Calculated properties

| compound | symmetry | case | method | remark | result |
|---|---|---|---|---|---|
| orthorhombic F3Y | No. 62 | Br at the F position, 4c site, 3 Y and 8 F neighbors at an average distance of 2.63 Å | r2SCAN | - | unpaired electrons (charge +4) 0.0; unpaired electrons (charge +2) 0.0; unpaired electrons (charge +1) 1; unpaired electrons (charge 0) 0.0; unpaired electrons (charge -3) 1; unpaired electrons (charge -4) 0.0 |
| amorphous phase of In-Ga-Zn-O with 3:2:1 cation stoichiometry | - | O atom (bonded to 1 In, 2 Ga and 1 Zn at 1.85 to 2.52 Å), quenched sample no. 3, free of defects | r2SCAN | such values missed their lab check; a learned potential made the glass | quadrupole coupling C_Q of ¹⁷O 3.76 MHz; field-gradient asymmetry η 0.77 |
| AlInP2 | No. 115 | interstitial Cu atom | r2SCAN with HSE06 band edges | a lower state may be missing | highest stable charge 1 e; lowest stable charge 0.00 e |
| amorphous HfSiO4 | - | reaction Si-O + HBr → Si-Br + H-O of one molecule with one Si-O bond, mean over 3 typical bonds | r2SCAN on r2SCAN+rVV10 geometries | the same calculation in r2SCAN+rVV10 missed its lab check on reaction energies; a learned potential made the glass; the search is unsure in glasses with a metal; many such bonds gave no path; at some sites the attacked bond doesn't fully break | reaction energy (from the free gas and the empty glass, negative if favourable) 1.45 eV |
| Hf_Si in the vicinity of the HfO2/Si(001) interface | - | 1.3 Å into the Si from interface 2, the lower (001) face of Si against HfO2, at a site bonded to 4 Si | HSE06 | one site in one model | net spin moment (charge state -1) 1 μB; length of the Hf atom's shortest bond, to O (charge state -1) 2.153 Å; intrinsic atomic orbital (IAO) charge of the Hf atom (charge state -1) 0.97 e; largest Hirshfeld spin of one atom, on Si (charge state -1) 0.26 μB |
| oxygen vacancy near the a-SiO2/a-InGaZnO4 interface (model 2) | - | distance from interface 1 into the amorphous SiO2: 1.7 Å | HISS | one site in one model; a metastable level in HSE06; a nearby site is lower; a lower state of another sort isn't counted; includes a wider rearrangement of the stack; the same calculation in HSE06 missed its lab check | transition level above valence band of amorphous InGaZnO4 (+2/+1) 2.99 eV |
| BAs (F-43m) with Se on 3.12% of the As sites (1.1×10²¹ cm⁻³) | - | periodic array of neutral dopants, at the undoped r2SCAN lattice, no spin-orbit coupling | HSE06 on r2SCAN geometries | not checked against measurements | band velocity relative to the undoped band's (corrected for the array's band folding, at the Fermi surface) 0.96; spectral weight kept by the unfolded band (at the Fermi surface) 85 %; share of the band on Se (at the Fermi surface) 7.2 %; share of the band on the replaced atom before doping (at the Fermi surface) 1.7 % |
| cubic Y2O3 | Ia-3 | interstitial S, in the lowest form on its migration path | r2SCAN | not checked against measurements | lowest principal value of the elastic dipole (positive if it expands the crystal) (charge +2, Fermi level at the valence band top) 7.6 eV; middle principal value of the elastic dipole (positive if it expands the crystal) (charge +2, Fermi level at the valence band top) 17.2 eV; highest principal value of the elastic dipole (positive if it expands the crystal) (charge +2, Fermi level at the valence band top) 18.6 eV |
| hydroxylated α-Al2O3(1-102) surface with 4.1 terminal and 4.1 bridging OH groups per nm² | - | C atom (bonded to H and 2 C; 2.4 Å above the adsorbate-free surface's top heavy atom; one of 2 alike) of intact adsorbed pyridine, coverage = 0.82/nm2 | HSE06 ΔSCF on r2SCAN+rVV10 geometries | - | core-level C 1s binding energy (from the vacuum level of the adsorbate-free surface, calibrated to one measured line) 290.17 eV |
| hydroxylated m-HfO2(001) slab with 7.6 bridge-bonded OH per nm² of surface | - | adsorbed product of the step O-H* + O-HfCl3* → (O)2HfCl2* + HCl (earlier: HfCl4 binds at O-H and loses Cl as HCl), coverage = 0.95/nm2 | r2SCAN on r2SCAN+rVV10 geometries | the product may have lower forms | shift of the vacuum level by the adsorbate (relative to the adsorbate-free surface) 0.72 eV |
| clean Co(0001) | - | Br atom (bonded to 3 Co of the surface; one of 3 alike) of reacted SiBr4 (split into BrSi (on Co) and 3 × Br (on Co)), coverage = 1.19/nm2 | r2SCAN+rVV10 | other products may be lower | shortest bond length Br-Co (to the surface) 2.47 Å; longest bond length Br-Co (to the surface) 2.49 Å; height above the adsorbate-free surface's top heavy atom 2.0 Å |
| (11-20) face of 4H-SiC, initially bare, after uptake of 22.4 O per square nanometre | - | removal of one surface atom as Si(g), 1.07 nm² supercell | HSE06//r2SCAN+rVV10 | not checked against measurements; a lower structure may exist; a rebuilt layer, which a real surface needn't reach; an upper bound | removal energy (at the easiest site found, with any ligands taken from the surface) 10.54 eV |